[r²SCAN] Sc2ZrPtO (P4/mmm): formation energy = -1.8 eV/atom
[r²SCAN] intermetallic TaNiIrAl (F-43m): formation energy = -0.6 eV/atom
[r2SCAN+rVV10] MgCd2MnTe4 (Pmm2): formation energy = -0.6 eV/atom
[r²SCAN] Li3EuMnN3 (lithium europium manganese nitride) (R-3): formation energy = -0.8 eV/atom